First-principles data

| Formula | Space group | Case | Method | Formation energy [eV] |
|---|---|---|---|---|
| orthorhombic DyRuBeB | P212121, #19 | neutral V_Dy, Dy-rich | DFT (r2SCAN) | 4.3 |
| tetragonal Ti8CN4 | P-4m2, #115 | neutral V_N, N-rich | DFT (r2SCAN) | 4.2 |
| monoclinic MgNb2O4 | Cc, #9 | neutral V_Nb, Nb-rich | DFT (r2SCAN) | 2.8 |
| orthorhombic Ba4Ru3O10 | Cmce, #64 | neutral V_O, O-rich | DFT (r2SCAN) | 3.6 |
| monoclinic Na3Mg2NbO6 | C2/m, #12 | neutral V_Nb, Nb-rich | DFT (r2SCAN) | 16.6 |
| monoclinic Ta3NbO4(AsO4)4 | P21, #4 | neutral V_O, O-rich | DFT (r2SCAN) | 2.1 |
| PtTi35N36 | P4/mmm | neutral N vacancy, N-rich | DFT (r2SCAN) | -3.1 |
| monoclinic bismuth pyrotitanate | Cc, #9 | neutral V_Ti, Ti-rich | DFT (r2SCAN) | 13.1 |
| monoclinic Sr2CaMoO6 | P21/c, #14 | neutral V_O, O-rich | DFT (r2SCAN) | 4.8 |
| TaPtAl | Imma | neutral Al vacancy, Al-rich | DFT (r2SCAN) | 2.8 |
| trigonal Na3W7N12 | P-31m, #162 | neutral V_N, N-rich | DFT (r2SCAN) | 1.4 |
| YCo2Al3Si2O12 | I41/acd | neutral O vacancy, O-rich | r2SCAN+U | 6.1 |
| monoclinic Hf6Nb43Ge23 | Pm, #6 | neutral V_Nb, Nb-rich | DFT (r2SCAN) | 0.1 |
| hexagonal Hf5Pt2Cu3In3Sn2 | P63mc, #186 | neutral V_Cu, Cu-rich | r2SCAN+rVV10 | 1.2 |
| tetragonal Ba2HgTe2 | P4/nmm, #129 | neutral V_Te, Te-rich | r2SCAN+rVV10 | 3.5 |
| GaBO3 | P6322 | neutral O vacancy, O-rich | hybrid DFT (HSE06) | 6.0 |
| chalcopyrite zinc silicon phosphide | I-42d, #122 | neutral V_Zn, Zn-rich | DFT (r2SCAN) | 3.6 |
| triclinic Lu7SnW11SbO48 | P1, #1 | neutral V_O, O-rich | DFT (r2SCAN) | 2.2 |
| LiNbO3-type MgTiO3 | R3c | neutral O vacancy, O-rich | DFT (r2SCAN) | 6.5 |
| tetragonal Ta2CoIr3 | I41md, #109 | neutral V_Co, Co-rich | DFT (r2SCAN) | 2.0 |
| monoclinic MgSc4Al6O16 | C2/m, #12 | neutral V_O, O-rich | DFT (r2SCAN) | 6.7 |
| monoclinic Cu2HgSiTe3Se | Cm, #8 | neutral V_Cu, Cu-rich | r2SCAN+rVV10 | 0.0 |
| rhombohedral Ca6Cd2As2S5 | R-3m, #166 | neutral V_S, S-rich | DFT (r2SCAN) | 5.3 |
| orthorhombic MnSn3O8 | Pmmm, #47 | neutral V_O, O-rich | r2SCAN+rVV10 | 1.8 |